With SCAN, we obtain for lanarkite (Pb₂SO₅) (+2% biaxial strain in the (001) plane) a theoretical bandgap of 3.33 eV.
Calculations on TiCoSi in P-62m (-1.5% uniaxial strain along [0001]) with PET-OMat-S (machine-learned potential) yield a strain energy per atom of 1.463 meV atom⁻¹ and a uniaxial normal stress (compression negative) of -2.359 GPa.
Calculations on NbMoSeSTe₂ in P3m1 with rev-vdW-DF2 yield a density of states within about 0.2 eV of the Fermi energy of 0.618 states/eV per atom.
With PBE, we obtain for ScMn₂Si₂ in Pbcm an atomic volume of 13.8 Å^3/atom.